Calculated properties

monoclinic Cd$_{2}$ZnI$_{6}$ in Cm
functional: r2SCAN meta-GGA
magnetic moment per atom: 0.0 μB/atom

rhombohedral Rb$_{8}$In$_{27}$Sb$_{19}$ in R3m
functional: r2SCAN+rVV10
lattice thermal conductivity κ$_{a}$ at 300 K from r2SCAN BTE calculations: 0.68 W/(m·K)
BTE-calculated b-direction phonon thermal conductivity κ$_{ph}$ at 300 K in r2SCAN: 0.68 W/(m·K)
κ$_{L}$ along c at 300 K (r2SCAN-BTE): 0.64 W/(m·K)
phonon mean free path at which the normalized cumulative κ$_{L}$ reaches 0.5 (BTE with r2SCAN, T = 300 K): 37.4 nm
direction-averaged phonon thermal conductivity of the isotopically pure crystal at 300 K from the Boltzmann transport equation with r2SCAN: 0.66 W/(m·K)
proportion of heat-carrying phonon scattering due to four-phonon interactions in an r2SCAN BTE calculation at 300 K: 16.1 %